First-principles data

When P_Zr in ZrSi2(021) (Si-terminated, site depth 1.1 Å) (axes c < a < b, P relaxes off the site) is calculated with BEEF-vdW on rescaled rev-vdW-DF2 geometries (remark: the same calculation in rev-vdW-DF2 missed its lab check on pure metals; a whole plane shifted sideways, so it may depend on the slab's size; metastable, as a structure with a displaced host atom lies lower), the substitution energy (P taken from gaseous PH3 minus 3/2 H2, Zr returned to solid Zr) is 3.07 eV.
We ran rev-vdW-DF2 on a substitutional O impurity at a lattice site 4.1 Å beneath the (111) surface of Cu (O shifts off the site during geometry optimization) (remark: this method missed its lab check on pure metals) and found that its substitution energy (O taken from gaseous H2O minus H2, Cu returned to solid Cu) is 2.54 eV.
When a substitutional Sb impurity at a lattice site 4.7 Å beneath the (111) surface of Al is calculated with BEEF-vdW on rescaled rev-vdW-DF2 geometries (remark: the same calculation in rev-vdW-DF2 missed its lab check on pure metals), the substitution energy (Sb taken from gaseous SbH3 minus 3/2 H2, Al returned to solid Al) is -0.14 eV.
We ran PBEsol on r2SCAN geometries on an Mg atom occupying an Ti site in amorphous TiN (averaged over sites) (remark: not checked against measurements; a learned potential made the glass) and found that its substitution energy (against bulk Mg and bulk Ti) is 1.58 eV.
We ran rev-vdW-DF2 on Ni in place of one Al atom in the top plane of the Al/Ni-terminated NiAl(110) surface (remark: this method missed its lab check on pure metals) and found that its substitution energy (Ni taken from ferromagnetic solid Ni, Al returned to solid Al) is 1.55 eV and its segregation energy (from the like site 4.2 Å deep, negative if this site is favored) is 0.47 eV.
We ran r2SCAN+rVV10 on rescaled rev-vdW-DF2 geometries on substitutional Co at a lattice site 4.6 Å below the stepped Ir(211) surface (remark: the same calculation in rev-vdW-DF2 missed its lab check on pure metals) and found that its substitution energy (Co taken from ferromagnetic solid Co, Ir returned to solid Ir) is 0.14 eV.
When substitutional W at a lattice site 2.3 Å below the stepped Ru(10-15) surface is calculated with RPBE on rescaled rev-vdW-DF2 geometries (remark: the same calculation in rev-vdW-DF2 missed its lab check on pure metals), the substitution energy (W taken from solid W, Ru returned to solid Ru) is -0.60 eV and the segregation energy (from the like site 3.9 Å deep, negative if this site is favored) is -0.26 eV.
When one Mg-for-Si substitution 3.0 Å deep in NiSi2(111) with Si termination is calculated with BEEF-vdW on rescaled rev-vdW-DF2 geometries (remark: the same calculation in rev-vdW-DF2 missed its lab check on pure metals), the substitution energy (Mg taken from solid Mg, Si returned to solid Si) is -0.41 eV and the segregation energy (from the like site 4.6 Å deep, negative if this site is favored) is -0.09 eV.
When a substitutional P impurity at a lattice site 3.7 Å beneath the (100) surface of Rh is calculated with r2SCAN+rVV10 on rescaled rev-vdW-DF2 geometries (remark: the same calculation in rev-vdW-DF2 missed its lab check on pure metals), the substitution energy (P taken from gaseous PH3 minus 3/2 H2, Rh returned to solid Rh) is -0.24 eV.
When Pt_Ru in RuSi(110) (CsCl type, Ru/Si termination, depth 2.2 Å) is calculated with RPBE on rescaled rev-vdW-DF2 geometries (remark: the same calculation in rev-vdW-DF2 missed its lab check on pure metals), the substitution energy (Pt taken from solid Pt, Ru returned to solid Ru) is 0.37 eV and the segregation energy (from the like site 4.2 Å deep, negative if this site is favored) is -0.31 eV.
When the hexagonal MoSi2(10-11) surface (Si-terminated) containing one Cu-on-Mo point defect at a depth of 1.2 Å is calculated with rev-vdW-DF2 (remark: this method missed its lab check on pure metals), the substitution energy (Cu taken from solid Cu, Mo returned to solid Mo) is 1.92 eV and the segregation energy (from the like site 4.6 Å deep, negative if this site is favored) is -0.81 eV.
When Ru in place of one Mo atom 1.5 Å below the Si-terminated Mo3Si(110) surface is calculated with r2SCAN+rVV10 on rescaled rev-vdW-DF2 geometries (remark: the same calculation in rev-vdW-DF2 missed its lab check on pure metals), the substitution energy (Ru taken from solid Ru, Mo returned to solid Mo) is 0.33 eV and the segregation energy (from the like site 4.1 Å deep, negative if this site is favored) is -0.15 eV.